| Compound | System | Method | Remark | Result |
|---|---|---|---|---|
| amorphous oxide with a metal composition of In:Ga:Zn = 1:2:1 | O atom (bonded to 2 In and 2 Ga; 2.72 Å from the defect) at an O vacancy (charge 0; the missing O was bonded to 1 In and 2 Ga; nearest metals Ga at 1.6 Å, In at 1.9 Å, Ga at 2.4 Å, Zn at 2.8 Å and In at 3.6 Å) | r2SCAN | not checked against measurements; a learned potential made the glass; with the core hole its sign may differ | O 1s binding energy shift in the initial-state approximation, relative to the O mean in the pristine film 0.18 eV; O 1s binding energy shift without final-state effects, relative to the same atom in the absence of the defect -0.11 eV |
| amorphous In-Ga-O with In:Ga = 2:1 | O atom (bonded to 1 In and 2 Ga; 3.01 Å from the defect) at interstitial H (charge +1; as a hydroxyl; nearest metals In at 2.5 Å, In at 2.6 Å, Ga at 2.6 Å, In at 3.0 Å and In at 3.3 Å) | r2SCAN | not checked against measurements; a learned potential made the glass; without the cell's charged background, about 0.2 eV higher per unit of positive charge; with the core hole its sign may differ | O 1s binding energy shift in the initial-state approximation, relative to the O mean in the pristine film -0.41 eV; O 1s binding energy shift without final-state effects, relative to the same atom in the absence of the defect -0.03 eV |
| amorphous In-Zn-O with In:Zn = 1:3 | O atom (of a hydroxyl; neighbours Zn at 2.07 Å (which has 5 O), Zn at 2.17 Å (4 O), In at 2.21 Å (5 O); H at 0.982 Å; 0.98 Å from the defect) at interstitial H (charge -1; as a hydroxyl; nearest metals In at 2.4 Å, In at 2.5 Å, Zn at 2.6 Å, Zn at 2.8 Å and In at 3.0 Å) | r2SCAN | not checked against measurements; a learned potential made the glass; it may ionize in a larger cell; metals trap two of the electrons, and in HSE06 such forms are almost never as stable as charge +1; without the cell's charged background, about 0.2 eV higher per unit of positive charge; with the core hole its sign may differ | O 1s binding energy shift in the initial-state approximation, relative to the O mean in the pristine film 0.48 eV; O 1s binding energy shift without final-state effects, relative to the same atom in the absence of the defect -0.12 eV |
| amorphous Ga-Zn oxide (Ga:Zn = 1:1) | O atom (bonded to 2 Ga and 1 Zn; 3.47 Å from the defect) at interstitial H (charge +1; as a hydroxyl; nearest metals Zn at 2.5 Å, Ga at 2.5 Å, Ga at 2.5 Å, Ga at 2.6 Å and Zn at 2.8 Å) | r2SCAN | not checked against measurements; a learned potential made the glass; includes a lasting rearrangement of the glass; without the cell's charged background, about 0.2 eV higher per unit of positive charge; with the core hole its sign may differ | O 1s binding energy shift in the initial-state approximation, relative to the O mean in the pristine film 0.00 eV; O 1s binding energy shift without final-state effects, relative to the same atom in the absence of the defect -0.09 eV |
| amorphous In-Ga-Zn oxide (In:Ga:Zn = 10:1:1) | O atom (of a hydroxyl; neighbours In at 2.14 Å (which has 5 O), In at 2.17 Å (6 O); H at 0.966 Å; 0.97 Å from the defect) at interstitial H (charge +1; as a hydroxyl; nearest metals In at 2.8 Å, Zn at 2.8 Å, In at 2.9 Å, Ga at 3.4 Å and In at 3.7 Å) | r2SCAN | not checked against measurements; a learned potential made the glass; includes a lasting rearrangement of the glass; without the cell's charged background, about 0.2 eV higher per unit of positive charge; with the core hole its sign may differ | O 1s binding energy shift in the initial-state approximation, relative to the O mean in the pristine film 0.47 eV; O 1s binding energy shift without final-state effects, relative to the same atom in the absence of the defect 0.38 eV |
| amorphous oxide with a metal composition of In:Ga:Zn = 1:1:2 | O atom (bonded to 1 Ga and 3 Zn; 2.88 Å from the defect) at an O vacancy with one H 2.2 Å away (charge -1; as H on metal; the missing O was bonded to 2 Ga and 1 Zn; the metals nearest to the vacant site are Ga at 1.6 Å, Zn at 1.7 Å, Ga at 2.7 Å, Zn at 3.1 Å and Zn at 3.2 Å) | r2SCAN | not checked against measurements; a learned potential made the glass; metals trap two of the electrons, and in HSE06 such forms are almost never as stable as charge +1; includes a lasting rearrangement of the glass; without the cell's charged background, about 0.2 eV higher per unit of positive charge; with the core hole its sign may differ | O 1s binding energy shift in the initial-state approximation, relative to the O mean in the pristine film -0.03 eV; O 1s binding energy shift without final-state effects, relative to the same atom in the absence of the defect -0.17 eV |
| amorphous Ga-Zn oxide (Ga:Zn = 1:5) | O atom (bonded to 4 Zn; 3.15 Å from the defect) at an O vacancy (charge +2; the missing O was bonded to 5 Zn; nearest metals Zn at 2.3 Å, Zn at 2.3 Å, Zn at 2.4 Å, Zn at 2.6 Å and Zn at 2.7 Å) | r2SCAN | not checked against measurements; a learned potential made the glass; includes a lasting rearrangement of the glass; without the cell's charged background, about 0.2 eV higher per unit of positive charge; with the core hole its sign may differ | O 1s binding energy shift in the initial-state approximation, relative to the O mean in the pristine film -0.22 eV; O 1s binding energy shift without final-state effects, relative to the same atom in the absence of the defect 0.32 eV |
| amorphous Ga-Zn-O with Ga:Zn = 5:1 | O atom (bonded to 3 Ga and 1 Zn; 2.62 Å from the defect) at interstitial H (charge -1; as H on metal; nearest metals Ga at 1.5 Å, Zn at 2.2 Å, Ga at 2.7 Å, Ga at 3.0 Å and Ga at 3.3 Å) | r2SCAN | not checked against measurements; a learned potential made the glass; usually not the lowest form at this charge; includes a lasting rearrangement of the glass; without the cell's charged background, about 0.2 eV higher per unit of positive charge; with the core hole its sign may differ | O 1s binding energy shift in the initial-state approximation, relative to the O mean in the pristine film 0.03 eV; O 1s binding energy shift without final-state effects, relative to the same atom in the absence of the defect 0.09 eV |
| amorphous In-Zn-O with In:Zn = 1:2 | O atom (bonded to 2 In and 2 Zn; 3.27 Å from the defect) at interstitial H (charge -1; as H on metal; nearest metals Zn at 1.8 Å, In at 2.0 Å, In at 2.1 Å, Zn at 2.9 Å and Zn at 2.9 Å) | r2SCAN | not checked against measurements; a learned potential made the glass; usually not the lowest form at this charge; includes a lasting rearrangement of the glass; without the cell's charged background, about 0.2 eV higher per unit of positive charge; with the core hole its sign may differ | O 1s binding energy shift in the initial-state approximation, relative to the O mean in the pristine film 0.21 eV; O 1s binding energy shift without final-state effects, relative to the same atom in the absence of the defect -0.22 eV |
| amorphous oxide with a metal composition of In:Ga:Zn = 1:4:1 | O atom (bonded to 1 In and 2 Ga; 3.85 Å from the defect) at an O vacancy holding one H (charge -1; as H on metal; the missing O was bonded to 1 In and 2 Ga; nearest metals In at 1.8 Å, Ga at 1.8 Å, Ga at 2.4 Å, Ga at 3.2 Å and Ga at 3.3 Å) | r2SCAN | not checked against measurements; a learned potential made the glass; metals trap two of the electrons, and in HSE06 such forms are almost never as stable as charge +1; without the cell's charged background, about 0.2 eV higher per unit of positive charge; with the core hole its sign may differ | O 1s binding energy shift in the initial-state approximation, relative to the O mean in the pristine film 0.18 eV; O 1s binding energy shift without final-state effects, relative to the same atom in the absence of the defect -0.28 eV |
| amorphous oxide with a metal composition of In:Ga:Zn = 2:1:2 | O atom (neighbours Zn at 2.01 Å (which has 4 O), In at 2.10 Å (4 O), In at 2.23 Å (5 O), In at 2.28 Å (6 O)), defect-free, melt-quenched sample 6 | r2SCAN | not checked against measurements; a learned potential made the glass | O 1s binding energy shift in the initial-state approximation, relative to the O mean in the pristine film 0.43 eV |
| amorphous In-Zn-O with In:Zn = 1:1 | O atom (bonded to 2 In and 2 Zn; 2.89 Å from the defect) at an O vacancy (charge +2; the missing O was bonded to 2 In and 2 Zn; nearest metals In at 2.4 Å, In at 2.7 Å, Zn at 2.7 Å, Zn at 2.7 Å and Zn at 2.7 Å) | r2SCAN | not checked against measurements; a learned potential made the glass; without the cell's charged background, about 0.2 eV higher per unit of positive charge; with the core hole its sign may differ | O 1s binding energy shift in the initial-state approximation, relative to the O mean in the pristine film 0.30 eV; O 1s binding energy shift without final-state effects, relative to the same atom in the absence of the defect -0.01 eV |